{"compound": "one adsorbed Rh atom at a B-type step (triangular microfacet) of Rh(111) with an alternating Rh–Ta step edge", "method": "transition-state theory on PBEsol", "remark": "the same calculation in r2SCAN+rVV10 missed its lab check on barriers; the added element's arrangement is assumed", "rate constant k(25 °C) per path for terrace hops [s⁻¹]": 2.8e+08, "rate constant k(100 °C) per path for terrace hops [s⁻¹]": 1.7e+09, "rate constant k(250 °C) per path for terrace hops [s⁻¹]": 1.4e+10, "rate constant k(400 °C) per path for terrace hops [s⁻¹]": 4.3e+10}